First-principles data

| Compound | Case | Theory | Ionization potential [eV] |
|---|---|---|---|
| AuBr | sheet | r2SCAN | 5.56 |